First-principles data

[rVV10] Ti2Sn3Se10 (P-1), Al substituting for Sn (site 2 of 2), 1 in 6: a = 3.778 Å, unit cell dimension b = 9.058 Å, unit-cell parameter c = 11.68 Å, average distance from the dopant site to its 6 nearest neighbors = 2.609 Å, atomic volume change ΔΩ/Ω_0 = -1.706 %
[mTASK] RbLaW2O8 (C2/m), Cl incorporated on the O sublattice (Cl_O) (site 4 of 5), substituted fraction x = 1/16: cell spin magnetic moment = 0.999 μB
[PBEsol] CaMgSi2P4 (I-4), (100) surface, 15.8 Å film: surface energy γ = 0.8 J/m2
[PBEsol+D3] Ga4Al4P7As (P1), neutral H interstitial (H_i), supercell size: 32 atoms, reference: pure elements (remark: doubtful: it includes the strain energy of another functional's geometry): E_form = 1.7 eV
[HSE06] CdHgSeTe (P2): theoretical largest energy gap near the Fermi level = 0.740 eV, theoretical energy separation between the highest filled and lowest empty states = 0.740 eV
[PBEsol] Ir2BiSbSe2 (P2_1): average volume per atom = 20 A^3/atom
[optB88-vdW] A15 Nb3Ge (Pm-3n), Mg incorporated on the Nb sublattice (Mg_Nb), 16.7% Mg doping: N(E) within ~0.4 eV of E_F = 0.735 states/eV per atom
[HSE06] BSi2P (I-42d), Sb incorporated on the P sublattice (Sb_P), substituted fraction x = 1/16: theoretical largest energy gap near the Fermi level = 0.854 eV, theoretical energy separation between the highest filled and lowest empty states = 0.854 eV
[vdW-DF] Mo3ReS6Se2 (Pmm2), neutral S vacancy (next to 2 Mo and 1 Re), 24-atom cell, from the pure elements (remark: doubtful: it includes the strain energy of another functional's geometry): E_form = 1.7 eV
[WC] CaInF6 (Fm-3m) (remark: doubtful: it includes the strain energy of another functional's geometry): formation energy from the elements = -2.6 eV atom⁻¹
[GAM] BaGa2Se2Te2 (Cccm), neutral Te vacancy (V_Te), supercell size: 42 atoms, reference: pure elements (remark: doubtful: it includes the strain energy of another functional's geometry): E_form = 1.6 eV
[HSE06] Ta4CrCo7 (P2/m), far pair (remark: doubtful: it includes the strain energy of another functional's geometry): E_int of the pair (< 0 for attraction) = 10.15 eV